DFT results

## Al(NEt2)3 adsorbed on bare Cu(111), undissociated, 0.67 molecules/nm²
rev-vdW-DF2 results
shortest Al(adsorbate)-Cu(surface) bond length: 2.62 Å